{"compound": "o-HfO2", "space_group": "Pca21, no. 29", "system": "substitutional tantalum impurity at the hafnium site (TaHf), spin magnetic moments of 0 and 1 μB in charge states -3 and -4, respectively", "method": "DD-r2SCAN", "trap level Et − Ev (-3/-4) [eV]": 5.95, "trap depth Ec − Et (-3/-4) [eV]": 0.93}
{"compound": "low quartz (SiO2)", "system": "carbon–fluorine complex (C_{O}–F_{i}), charge 0, spin 1/2, about C1 symmetry, nucleus: O with 2 Si at 1.61 Å, 2.86 Å from the atom with the most spin", "method": "hybrid DFT (HSE06)", "smallest-magnitude principal value of the ¹⁷O hyperfine tensor [MHz]": 0.01, "principal component of A(¹⁷O) with the second-largest magnitude [MHz]": -0.08, "¹⁷O HFC principal value Aii (greatest in magnitude) [MHz]": -9.82, "core correction A1c to the ¹⁷O Fermi-contact hyperfine coupling [MHz]": 2.42}
{"compound": "ZrBr", "space_group": "R-3m, no. 166", "method": "PBEsol + Boltzmann transport with electron-phonon scattering", "remark": "the same calculation in r2SCAN missed its lab check; without dispersion, so weakly bound layers or chains may lie too far apart; its Fermi surface is small, so slight doping could change this greatly; it has a gap, or nearly one, in some functional, so may be no metal", "phonon-limited electrical resistivity along a at 295 K [μΩ cm]": 200, "phonon-limited electrical resistivity along c at 295 K [μΩ cm]": 108000, "phonon-limited resistivity 3/Tr(σ) at 295 K [μΩ cm]": 299, "electron mean free path λ at 295 K, from the ρλ product and the phonon-limited resistivity [nm]": 3.05}
{"compound": "elementary step CHCHCHCHCCHC* + O* → CCHCHCHCCHC* + OH* on Ni(111)", "method": "harmonic transition-state theory on optB88-vdW//rev-vdW-DF2", "remark": "the same calculation in rev-vdW-DF2 missed its lab check on barriers", "log10 of the site-normalized forward rate constant in s⁻¹ at unit coverages, 200 °C": 1.4, "log10 of the site-normalized forward rate constant in s⁻¹ at unit coverages, 300 °C": 3.5, "log10 of the site-normalized forward rate constant in s⁻¹ at unit coverages, 400 °C": 5.0, "log10 of the site-normalized backward rate constant in s⁻¹ at unit coverages, 300 °C": 4.0}
{"compound": "Ru dissolved interstitially in low-k organosilicate glass (SiCOH) with two CH3 groups for every three Si", "system": "averaged over the lowest-energy site in each cell", "method": "PBEsol on r2SCAN geometries", "remark": "not checked against measurements; the glass is a bond-switching model", "trap level Et − Ev (+2/+1) [eV]": 0.95, "trap level Et − Ev (+1/0) [eV]": 1.01, "acceptor ionization energy (0/-1) [eV]": 4.62}
{"compound": "r-TiO2 (rutile phase)", "system": "(100) film clamped to the lattice of IrO2, space group Pnn2", "method": "DFT (LDA)", "remark": "not checked against measurements", "calculated energy band gap [eV]": 2.14}
{"compound": "monoclinic (P21/c) HfO2 with Eu on 6.25% of the cation sites and compensating vacancies on 1.56% of the O sites", "system": "stress-free, one quasi-random Hf30Eu2O63 cell", "method": "hybrid DFT (HSE06)", "average low-frequency dielectric constant at constant strain": 17.0, "lowest principal low-frequency permittivity at constant strain, electronic plus ionic": 14.6, "intermediate principal clamped static permittivity ε^S": 17.4, "maximum principal value of the clamped static dielectric tensor (constant strain)": 18.9}
{"compound": "one Ru atom on free-standing monolayer 1T-SnS2 with one S vacancy in the upper face", "method": "RPBE on r2SCAN+rVV10 geometries", "remark": "the same calculation in r2SCAN+rVV10 missed its lab check", "−ΔE_ads at the most stable site, relative to the free atom [eV]": 6.30, "saddle-point energy for permeation relative to the free atom [eV]": -3.29, "energy at the global minimum site vs. adatom on the pristine sheet [eV]": -1.86, "transition-state energy for passing through the sheet, relative to an adatom on the pristine sheet [eV]": 1.15}